First-principles data

Crystal & System & Theory & Mean Bader charge of Sc [e] & Mean Bader charge of Hf [e] & Mean Bader charge of P [e] & Mean Bader charge of O [e] \\
\hline
antipolar orthorhombic (Pbca) HfO2 with Sc on 3.12% of the cation sites and P on 3.12% of the cation sites & stress-free, one quasi-random Hf30ScPO64 cell & r2SCAN+rVV10 & 2.13 & 2.73 & 3.82 & -1.37 \\